Calculated properties

Task: estimate the PBEsol result for germanium telluride (R3m) (polar rhombohedral structure, in biaxial tension in (11-20), equal strains in the plane, free along its normal) (remark: past the first instability in r2SCAN).
Answer: average in-plane true stress at 8% biaxial strain 4.42 GPa, average in-plane true stress at 10% biaxial strain 4.83 GPa, average in-plane true stress at 12% biaxial strain 5.04 GPa, average in-plane true stress at 14% biaxial strain 5.12 GPa, average in-plane true stress at 16% biaxial strain 5.01 GPa and average in-plane true stress at 18% biaxial strain 4.74 GPa

Task: estimate the RPBE result for tungsten carbide (P6̄m2) (WC-type, equibiaxial tensile strain in the (101̄0) plane, relaxed along the plane normal) (remark: past the first instability in r2SCAN).
Answer: average in-plane true stress at 12% biaxial strain 60.1 GPa, average in-plane true stress at 14% biaxial strain 62.8 GPa, average in-plane true stress at 16% biaxial strain 63.2 GPa, average in-plane true stress at 17% biaxial strain 62.9 GPa and average in-plane true stress at 18% biaxial strain 59.3 GPa

Task: estimate the RPBE result for zinc oxide (P6₃mc) (B4 structure, biaxial tension with εxx = εyy and σzz = 0, z ⊥ (101̄0)).
Answer: average in-plane true stress at 12% biaxial strain 16.2 GPa and average in-plane true stress at 12.5% biaxial strain 16.1 GPa

Task: estimate the RPBE result for niobium nitride (Fm3̄m) (biaxial tension, εxx = εyy, σzz = 0, z ⊥ (100)) (remark: in r2SCAN the structure is unstable, or nearly so, even before it's strained).
Answer: average in-plane true stress at 12% biaxial strain 33.9 GPa, average in-plane true stress at 14% biaxial strain 34.2 GPa and average in-plane true stress at 16% biaxial strain 33.4 GPa